Compound, System, Method, Distance from the Mo solute to the nearest Ni atom [Å], Distance from the Mo solute to the nearest Al atom [Å], net atomic charge of the Mo solute (Bader) [e], μ_Hirshfeld(Mo solute) [Bohr magnetons], Volume of the Voronoi polyhedron around the Mo solute [Å³]
substitutional Mo on the Al sublattice at the Σ9 (221)/[1-10] STGB in CsCl-type NiAl, "most favorable segregation site, 1 solute per 0.74 nm²", DFT-r2SCAN, 2.47, 2.65, 0.15, 0.00, 13.3